Crystal & Space group & System & Method & Volume [Å³ per atom] \\
\hline
ZrCr$_6$Ge$_6$ & P6/mmm & - & PBE & 14.1 \\
RuTa$_3$O$_8$ & Cmmm & - & SCAN & 11.5 \\
ordered Sn$_{0.25}$Ge$_{0.75}$ & P3m1 & +1% uniaxial strain along [0001] & MACE-MPA-0 (machine-learned potential) & 26.3 \\
Li5In4 & P-3m1 & +2.4% uniaxial strain along [11-20] & r²SCAN & 19.5 \\
ordered Sn$_{0.2}$Si$_{0.8}$C & P3m1 & - & PET-OMat-S (machine-learned potential) & 11.6 \\
YNi$_2$B$_2$C & I4/mmm & -2% biaxial strain in the (001) plane & PET-OMat-S (machine-learned potential) & 10.6 \\
LiZn$_4$PBi$_2$ & P4/mmm & at 1.5 GPa & PET-MAD-S 1.6 (machine-learned potential) & 26.1 \\
Pb$_2$SnSe$_4$ & Ama2 & - & PBE & 31.0 \\